First-principles data

compound  symmetry  system  theory  remark  result  measured
Gd2HfMgO8Rb4  Cmcm, #63  -  HSE06  -  computed band gap 4.82 eV  -
AlCl4Cu  Pbca, #61  -  HSE06+D3  -  energy of formation -1.37 eV/atom  -
C16K8Na7Ru  Pm, #6  -  HSE06  -  computed band gap 2.28 eV  -
As3C14Cs2(010) slab  P-1, #2  -  r²SCAN+rVV10  -  surface energy 0.12 J/m2  -
GaMgSbTe  R3m, #160  -  HSE06  -  computed band gap 1.10 eV  -
InPt4Sn3(30-31) slab  P63/mmc, #194  -  r2SCAN  -  surface energy 1.24 J/m2  -
K2NaBiO4  P2/c  (10-1) surface, atoms: as cut, against: water  r²SCAN+rVV10  -  semilocal ionisation energy 5.25 eV; semilocal electron affinity 3.61 eV  -
Ni3Si  I-4, #82  -  r2SCAN  -  bulk modulus 211 GPa  -
Cl3Sc  P63/mmc, #194  -  an optimally tuned hybrid  -  computed band gap 6.26 eV  -
PtY  P63/mmc, #194  -  BEEF-vdW  -  volume 24.2 Å³/atom  -
Bi14Rh3(113) slab  Fddd, #70  -  r²SCAN+rVV10  perhaps lowered by a distortion  surface energy 0.60 J/m2  -
Cr16H  P-4m2, #115  without spin polarization  r2SCAN  -  density 7.52 g/cm³; cohesive energy 3.14 eV/atom; states at Fermi level 0.526 per eV per atom  -
MnTi3GeO10  C2/m  -  r²SCAN+U  -  bulk modulus 192 GPa  -
Ge5Sc2TeZr  Pmmn, #59  -  a learned potential, on a structure that the potential relaxed and DFT didn't  -  volume by a learned potential, on a structure that it relaxed and DFT didn't 19.12 Å³ per atom; formation energy by a learned potential, on a structure that it relaxed and DFT didn't -0.680 eV per atom; energy above rivals by a learned potential, on a structure that it relaxed and DFT didn't 52 meV per atom  -
SnTe  Pnma, #62  -  vdW-DF3-opt2  -  density 6.42 g/cm³; energy above competing phases 28 meV/atom  SnTe (rock salt, Fm-3m): density = 6.44 g/cm³ (300 K)
CuMo2N3  P-6m2, #187  rich: N  r2SCAN  -  surface energy of the lowest termination of the easiest face at the N-rich limit 2.07 J/m²; work function of the lowest termination of the easiest face at the N-rich limit 7.25 eV  -